Simulation summary

ordered PbBeS1.5Se0.5 (space group R3m); MACE-MPA-0+D3(BJ) (machine-learned potential) (remark: doubtful: it relaxed to a cell whose proportions differ from the given one's by over 8%); ΔEf: -0.5 eV per atom
Hf2CoRh (space group P4/mmm); PET-OMat-S (machine-learned potential); Hill-averaged shear modulus GH: 46.31 GPa; Hill-averaged Young's modulus: 126.9 GPa; elastic modulus C11: 205.1 GPa; elastic modulus C12: 127.0 GPa; elastic modulus C13: 142.0 GPa; elastic modulus C33: 237.2 GPa
Sc3Sb2Te (space group P63/mmc), uniaxial strain ∥ [1-100]: -1%; DFT (PBEsol); atomic volume: 24 A^3/atom
Mo2VSi2 (space group P4/mbm), biaxially strained by -2.4% in the (001) plane; r2SCAN meta-GGA; εzz (z normal to the (001) plane): 2.811 %
CsZnCoH6 (space group P312); DFT (PBEsol); ΔEf: -0.2 eV per atom
V4Mn3Ru (space group Pmmm); r2SCAN meta-GGA; DOS near EF (about ±0.2 eV): 0.530 states/eV per atom
ordered TaPdAl0.5In0.5 (space group P-4m2); DFT-LDA (remark: doubtful: the gap is so narrow that the bands may be inverted); directional harmonic mean hole mass ⟨1/mh*⟩⁻¹: 0.141 m₀
PdIn2 (space group I4/mcm); HSE12s (remark: doubtful); DOS near EF (about ±0.2 eV): 0.330 states/eV per atom